First-principles data

crystal; symmetry; theory; density of states at the Fermi energy [per eV per atom]
NbIr2Cu; I4/mmm; r2SCAN; 0.52